GGA-PBEsol predicts that sodium lithium rhodium hydride (Na2LiRhH6) (Fm-3m, cubic) has a bulk modulus B of 42 GPa.

GGA-PBEsol predicts that Br2Cd3ClP (Pm, monoclinic) has an average P-site bond length (4 nearest neighbors) of 2.454 Å.

r²SCAN gives rhodium zinc germanide (Rh2ZnGe) (P4/mmm, tetragonal) a DOS near EF (about ±0.2 eV) of 0.366 states/eV per atom, an average band velocity magnitude at EF of 4.729 10⁵ m/s, an isotropically averaged Drude plasma energy of 4.860 eV, an unscreened plasma energy in the basal plane of 5.147 eV, a ħω_p,c of 4.229 eV and a direction-averaged ρλ of 14.27 10⁻¹⁶ Ω m².

LAK predicts that Cd2Hg2ZnSe5 (Imm2) (remark: doubtful: it includes the strain energy of another functional's geometry) has a heat of formation of -0.51 eV per atom.

revTPSS predicts that the Mg-Ag-Zn-Al compound MgAgZn4Al6 (C2/m, monoclinic) has a computed E_gap of 0.00 eV.

GGA-PBEsol gives FLaO3Se (P-1, triclinic) (-4.5% uniaxial deformation along [001], cell otherwise fixed) a static relative permittivity of 9.1.

GGA-PBEsol gives ordered Ga0.4Al0.6P0.6As0.4 (Imm2, orthorhombic) (remark: without LO-TO splitting) a highest phonon wavenumber at q = 0 (without LO–TO splitting) of 427 cm⁻¹.

TASK gives ordered Sr0.5Ca0.5N2 (C2, monoclinic) (uniaxial strain ε = +2% along [010]) a DOS near EF (about ±0.2 eV) of 0.441 states/eV per atom.